First-principles data

## BiSb3Se3Te3 [Cm]
SCAN results
remark: doubtful: the gap is so narrow that the bands may be crossed or inverted
theoretical VBM–CBM gap: 0.14 eV

## Sr2PtAgAs2 [P-6m2], (11-20) surface, 8.7 Å film
GGA-PBEsol results
theoretical VBM–CBM gap: 0.00 eV